Simulation summary

Ge2Mg2NiZn (001) [P-4m2, #115], nonmagnetic calculation
functional: DFT (PBEsol)
work function: 3.9 eV

tetragonal Ni3Ta (112), nonmagnetic calculation
functional: r2SCAN meta-GGA
work function: 4.9 eV

BiInPb2 (221) [P4/mmm, #123]
functional: r2SCAN+rVV10
work function: 4.0 eV

Al6Ga2GeSc3 (401) [C2/m, #12]
functional: r2SCAN meta-GGA
work function: 4.3 eV

AgS2Ti (10-10) [P63/mmc, #194]
functional: DFT (PBEsol)
work function: 4.9 eV

AsRuSe (100) [P21/c, #14]
functional: r2SCAN+rVV10
work function: 5.0 eV

Sc4Te4Se [C2/m], (001) surface
functional: r2SCAN+rVV10
work function: 4.4 eV

Ge2Li3Sn (010) [Cmmm, #65]
functional: r2SCAN+rVV10
work function: 3.8 eV

Ca3O4Y (31-1) [C2/m, #12]
functional: r2SCAN meta-GGA
work function: 3.2 eV

Re2TaTi (221) [P4/mmm, #123]
functional: r2SCAN meta-GGA
work function: 4.2 eV

GeNbRu2 (211) [Fm-3m, #225]
functional: DFT (PBEsol)
work function: 4.2 eV

SeTe3 (111) [C2/m, #12]
functional: r2SCAN+rVV10
work function: 4.6 eV